Calculated properties

We ran HSE06 on a neutral Sb monovacancy (site 6 of 6) in Sb6SeTe8 (space group P1, #1) (30-atom supercell) and found that its theoretical widest gap near the Fermi level is 0.599 eV and its theoretical gap between filled and empty levels is 0.000 eV. When F substituting for O (site 2 of 4) in Ba2SrHf3O9 (space group Cmmm) (11.1% F) is calculated with r²SCAN, the theoretical widest gap near the Fermi level is 4.136 eV and the theoretical gap between filled and empty levels is 0.000 eV. When a Pb atom occupying a Co lattice site in KCoO2 (space group Cmme, #67) (substitution level 1/8) is calculated with HSE06, the theoretical widest gap near the Fermi level is 1.511 eV, the theoretical gap between filled and empty levels is 1.511 eV, the net spin moment of the cell is 3 μB and the largest spin moment on one atom is 2.767 μB. When a neutral In monovacancy (site 2 of 6) in In6Se5S (space group P1, #1) (36-atom supercell) is calculated with r²SCAN+D3(BJ), the theoretical widest gap near the Fermi level is 1.199 eV and the theoretical gap between filled and empty levels is 0.000 eV.